HSE06 run on Zn on Hf's site near the interface of amorphous HfO2 on amorphous In3GaZn2O8, 2.0 Å into the amorphous HfO2 from interface 1, at a site bonded to 8 O (remark: one site in one model; includes a wider rearrangement of the stack; involves a charge at which the stack's own anions bond to each other; not converged with the cell's size; this method missed its lab check; includes rebonding) finished: mass-weighted displacement ΔQ between charge states +2 and 0 = 11.8 amu^½ Å
DD-r2SCAN run on rutile GeO2 (P42/mnm), Mo on Ge's site, net spin 2 μB at charge 0 and 3 μB at charge -1 finished: mass-weighted displacement ΔQ between charge states 0 and -1 = 0.88 amu^½ Å, maximum displacement of any atom between the q = 0 and q = -1 geometries = 0.07 Å
HSE06 run on Si, S–S defect pair (S_Si–S_Si), total spin moment of 0 μB in the +2 charge state and 1 μB in the +1 charge state finished: mass-weighted displacement ΔQ between charge states +2 and +1 = 0.53 amu^½ Å, maximum displacement of any atom between the q = +2 and q = +1 geometries = 0.02 Å
DD-r2SCAN run on GaAs, substitutional Nb on the Ga site (Nb_Ga), total spin moment of 1 μB in the +1 charge state and 2 μB in the 0 charge state finished: mass-weighted displacement ΔQ between charge states +1 and 0 = 1.31 amu^½ Å, maximum displacement of any atom between the q = +1 and q = 0 geometries = 0.04 Å
HISS run on low quartz (SiO2), P–vacancy defect pair (P_Si–V_Si), spin state with total moment 1 μB for defect charge -2 and 0 μB for defect charge -3, metastable form of the defect at charge -3 (remark: one charge is never the lowest (negative U); an unsure charge correction) finished: mass-weighted displacement ΔQ between charge states -2 and -3 = 6.24 amu^½ Å, maximum displacement of any atom between the q = -2 and q = -3 geometries = 0.83 Å
HSE06 run on corundum (Al2O3), substitutional Na on the Al site (Na_Al), spin state with total moment 2 μB for defect charge +2 and 3 μB for defect charge +1, metastable form of the defect at charge +1 (remark: the spin is unsure) finished: mass-weighted displacement ΔQ between charge states +2 and +1 = 2.96 amu^½ Å, maximum displacement of any atom between the q = +2 and q = +1 geometries = 0.44 Å
HISS run on monoclinic Ga2O3, C–vacancy defect pair (C_O–V_O), first O site 3-coordinate by Ga, mean 1.91 Å, second O site 4-coordinate by Ga, mean 2.01 Å, spin-only moments 1 μB (charge +1) and 0 μB (charge 0), charge +1 in a higher-lying local minimum (remark: one charge is never the lowest (negative U)) finished: mass-weighted displacement ΔQ between charge states +1 and 0 = 3.24 amu^½ Å, maximum displacement of any atom between the q = +1 and q = 0 geometries = 0.21 Å
DD-r2SCAN run on zinc-blende SiGe, substitutional Ag on the Si site (Ag_Si), chemically ordered alloy, total spin moment of 1 μ_B in the 0 charge state and 2 μ_B in the -1 charge state (remark: the spin is unsure) finished: mass-weighted displacement ΔQ between charge states 0 and -1 = 1.80 amu^½ Å, maximum displacement of any atom between the q = 0 and q = -1 geometries = 0.08 Å
HSE06 run on MgO, substitutional Nb on the Mg site (Nb_Mg), total spin moment of 2 μB in the +1 charge state and 3 μB in the 0 charge state finished: mass-weighted displacement ΔQ between charge states +1 and 0 = 1.08 amu^½ Å, maximum displacement of any atom between the q = +1 and q = 0 geometries = 0.10 Å
HSE06 run on rhombohedral LaAlO3 (R-3c), substitutional Mg on the Al site (Mg_Al), total spin moment of 2 μB in the +1 charge state and 1 μB in the 0 charge state finished: mass-weighted displacement ΔQ between charge states +1 and 0 = 2.73 amu^½ Å, maximum displacement of any atom between the q = +1 and q = 0 geometries = 0.18 Å
HISS run on C (Fd-3m), substitutional Re atom (Re_C), total spin moment of 1 μB in the 0 charge state and 0 μB in the -1 charge state finished: mass-weighted displacement ΔQ between charge states 0 and -1 = 0.18 amu^½ Å, maximum displacement of any atom between the q = 0 and q = -1 geometries = 0.01 Å
r2SCAN run on HfZrO4 (Pc), C on O's site, on the O site with 2 Hf + 2 Zr neighbours at a mean 2.19 Å, net spin 0 μB at charge +2 and 1 μB at charge +1, in a metastable form at charge +2 (remark: one charge is never the lowest (negative U)) finished: mass-weighted displacement ΔQ between charge states +2 and +1 = 3.03 amu^½ Å, maximum displacement of any atom between the q = +2 and q = +1 geometries = 0.26 Å
HSE06 run on AlN, substitutional Tc on the Al site (Tc_Al), total spin moment of 2 μB in the +2 charge state and 1 μB in the +1 charge state finished: mass-weighted displacement ΔQ between charge states +2 and +1 = 1.57 amu^½ Å, maximum displacement of any atom between the q = +2 and q = +1 geometries = 0.13 Å
DD-r2SCAN run on wurtzite BeO (P63mc), B on Be's site, net spin 1 μB at charge -2 and 0 μB at charge -3, in a metastable form at charge -2 (remark: one charge is never the lowest (negative U)) finished: mass-weighted displacement ΔQ between charge states -2 and -3 = 4.30 amu^½ Å, maximum displacement of any atom between the q = -2 and q = -3 geometries = 0.75 Å
DD-r2SCAN run on tetragonal SrTiO3 (I4/mcm), Pt on Ti's site, net spin 0 μB at charge 0 and 1 μB at charge -1 (remark: depends on the cell's size; may include a distortion of the host itself) finished: mass-weighted displacement ΔQ between charge states 0 and -1 = 3.20 amu^½ Å, maximum displacement of any atom between the q = 0 and q = -1 geometries = 0.28 Å
r2SCAN run on monoclinic HfO2 (P21/c), N–Ta defect pair (N_O–Ta_Hf), oxygen site having 3 hafnium neighbours, mean distance 2.08 Å, excess of spin-up over spin-down worth 1 μB at charge +3 and 0 μB at charge +2, charge +2 relaxed to a metastable form (remark: one charge is never the lowest (negative U); the pair isn't bound at some charges) finished: mass-weighted displacement ΔQ between charge states +3 and +2 = 2.84 amu^½ Å, maximum displacement of any atom between the q = +3 and q = +2 geometries = 0.14 Å
HSE06 run on 4H-SiC, C–Cl defect pair (C_Si–Cl_C), hk pair with h on the C sublattice and k on the Si sublattice, net magnetic moment 0 μB when the charge is +1 and 1 μB when it is 0 (remark: depends on the cell's size) finished: mass-weighted displacement ΔQ between charge states +1 and 0 = 1.49 amu^½ Å, maximum displacement of any atom between the q = +1 and q = 0 geometries = 0.26 Å
r2SCAN run on monoclinic ZrO2 (P21/c), substitutional As on the Zr site (As_Zr), total spin moment of 0 μB in the +1 charge state and 1 μB in the 0 charge state (remark: one charge is never the lowest (negative U)) finished: mass-weighted displacement ΔQ between charge states +1 and 0 = 4.49 amu^½ Å, maximum displacement of any atom between the q = +1 and q = 0 geometries = 0.50 Å
DD-r2SCAN run on ZnO, Ag–vacancy defect pair (Ag_Zn–V_O), total spin moment of 1 μB in the 0 charge state and 0 μB in the -1 charge state (remark: one charge is never the lowest (negative U)) finished: mass-weighted displacement ΔQ between charge states 0 and -1 = 3.73 amu^½ Å, maximum displacement of any atom between the q = 0 and q = -1 geometries = 0.27 Å
DD-r2SCAN run on h-BN (P63/mmc), substitutional Al on the B site (Al_B), total spin moment of 0 μB in the 0 charge state and 1 μB in the -1 charge state (remark: one charge is never the lowest (negative U)) finished: mass-weighted displacement ΔQ between charge states 0 and -1 = 5.46 amu^½ Å, maximum displacement of any atom between the q = 0 and q = -1 geometries = 0.61 Å
DD-r2SCAN run on beta-Si3N4, B–C defect pair (B_Si–C_Si), spin state with total moment 1 μB for defect charge 0 and 0 μB for defect charge -1, metastable form of the defect at charge -1 (remark: the pair isn't bound at some charges) finished: mass-weighted displacement ΔQ between charge states 0 and -1 = 1.13 amu^½ Å, maximum displacement of any atom between the q = 0 and q = -1 geometries = 0.12 Å
HISS run on zinc-blende CdTe (F-43m), Sb on Cd's site, net spin 1 μB at charge +2 and 0 μB at charge +1 finished: mass-weighted displacement ΔQ between charge states +2 and +1 = 3.15 amu^½ Å, maximum displacement of any atom between the q = +2 and q = +1 geometries = 0.10 Å
r2SCAN run on sinoite (Si2N2O), substitutional P on the Si site (P_Si), total spin moment of 0 μB in the +1 charge state and 1 μB in the 0 charge state (remark: one charge is never the lowest (negative U)) finished: mass-weighted displacement ΔQ between charge states +1 and 0 = 3.13 amu^½ Å, maximum displacement of any atom between the q = +1 and q = 0 geometries = 0.53 Å
HSE06 run on a Ga vacancy near the interface of Si3N4 on the polar faces of Al0.25Ga0.75N, 0.7 Å into the Al0.25Ga0.75N from interface 1, the metal face, (0001), of Al0.25Ga0.75N against Si3N4, at a site bonded to 4 N (remark: one site in one model; includes a wider rearrangement of the stack; this method missed its lab check; includes rebonding) finished: mass-weighted displacement ΔQ between charge states +1 and -1 = 12.2 amu^½ Å
HSE06 run on rutile TiO2 (P42/mnm), substitutional Rh on the Ti site (Rh_Ti), m = 2 μB (q = +1) and 1 μB (q = 0), metastable geometry for q = +1 and 0 (remark: depends on the cell's size) finished: mass-weighted displacement ΔQ between charge states +1 and 0 = 2.08 amu^½ Å, maximum displacement of any atom between the q = +1 and q = 0 geometries = 0.11 Å
HISS run on cubic Y2O3 (Ia-3), Sb on Y's site, on the Y site with 6 O neighbours at a mean 2.28 Å, net spin 1 μB at charge -1 and 0 μB at charge -2 (remark: one charge is never the lowest (negative U)) finished: mass-weighted displacement ΔQ between charge states -1 and -2 = 3.34 amu^½ Å, maximum displacement of any atom between the q = -1 and q = -2 geometries = 0.25 Å
DD-r2SCAN run on GaP, substitutional Cl on the P site (Cl_P), total spin moment of 1 μB in the +1 charge state and 0 μB in the 0 charge state (remark: one charge is never the lowest (negative U)) finished: mass-weighted displacement ΔQ between charge states +1 and 0 = 12.50 amu^½ Å, maximum displacement of any atom between the q = +1 and q = 0 geometries = 0.93 Å
r2SCAN run on bixbyite In2O3 (Ia-3), Na on In's site, on the In site with 6 O neighbours at a mean 2.18 Å, net spin 1 μB at charge -1 and 0 μB at charge -2 (remark: one charge is never the lowest (negative U)) finished: mass-weighted displacement ΔQ between charge states -1 and -2 = 0.96 amu^½ Å, maximum displacement of any atom between the q = -1 and q = -2 geometries = 0.04 Å
HSE06 run on interstitial O near the interface of orthorhombic Hf0.5Zr0.5O2(100) on amorphous SiO2, 0.8 Å into the amorphous SiO2 from interface 2, bonded to 1 O + 1 Si at charge +2, bonded to 1 Hf + 2 Si at charge -2 (remark: one site in one model; includes a wider rearrangement of the stack; its rebonding leaves an atom further out short of a bond; this method missed its lab check; includes rebonding) finished: mass-weighted displacement ΔQ between charge states +2 and +1 = 10.6 amu^½ Å
HSE06 run on O_i point defect near the interface of a-HfO2 on a-In2O3, distance to interface 1 = 6.8 Å, in a-In2O3, local coordination 1 In + 2 O at q = +2, 4 In at q = -2 (remark: one site in one model; the glass itself may hold the carrier; the defect moves or rebonds away from this site; its depth differs with its charge; this method missed its lab check; includes rebonding) finished: mass-weighted displacement ΔQ between charge states +2 and 0 = 20.1 amu^½ Å
HISS run on hexagonal La2O3, O interstitial (O_i), spin state with total moment 0 μB for defect charge 0 and 1 μB for defect charge -1, metastable form of the defect at charge 0 (remark: one charge is never the lowest (negative U)) finished: mass-weighted displacement ΔQ between charge states 0 and -1 = 6.15 amu^½ Å, maximum displacement of any atom between the q = 0 and q = -1 geometries = 0.96 Å
HSE06 run on Ga_Al centre near the interface of Al2O3-capped Al0.25Ga0.75N(0001), Al2O3/Al0.25Ga0.75N interface #1 (Ga-polar, (0001)), 4.8 Å on the amorphous Al2O3 side, bonded to 4 O (remark: one site in one model; one charge is only metastable; the glass itself may hold the carrier; this method missed its lab check; includes rebonding) finished: mass-weighted displacement ΔQ between charge states 0 and -2 = 13.1 amu^½ Å